{"formula": "atomic N adsorbed on Ru(0001) precovered with 1.3 PhEt per nm²", "case": "1.59 nm² cell, PhEt: ethylbenzene", "xc": "optB88-vdW//rev-vdW-DF2", "remark": "the same calculation in rev-vdW-DF2 missed its lab check on clean surfaces; the clean surface's cell may differ in width", "change in adsorption energy from the clean surface (positive if weaker) [eV]": -0.03}
{"formula": "SiH3 adsorbed on Mo(110) precovered with 2.9 (CH3)3CN per nm²", "case": "1.75 nm² cell", "xc": "optB88-vdW//rev-vdW-DF2", "remark": "the same calculation in rev-vdW-DF2 missed its lab check on clean surfaces; an adsorbed state may be short-lived; the clean surface's cell may differ in width", "change in adsorption energy from the clean surface (positive if weaker) [eV]": 0.18}